Simulation summary

Within HSE06, the (111) surface of PdZn3 in Pm-3m (6.6 Å film) is found to have a theoretical band gap of 0.00 eV. Within optB88-vdW, Pd5Ag3 in Fmmm is found to have a theoretical band gap of 0.00 eV.